DFT results

LaIrPt [#74] was studied in r²SCAN, where its resistivity times mean free path along worst axis equals 16.0 ×10⁻¹⁶ Ω m².
Hf₂Ni₉Te [#123] was studied in r²SCAN, where its resistivity times mean free path along worst axis equals 257 ×10⁻¹⁶ Ω m².
ZrAgAl [#62] was studied in r²SCAN, where its resistivity times mean free path along worst axis equals 44.1 ×10⁻¹⁶ Ω m².
BaSrSi₂ [#38] was studied in r²SCAN, where its resistivity times mean free path along worst axis equals 118 ×10⁻¹⁶ Ω m².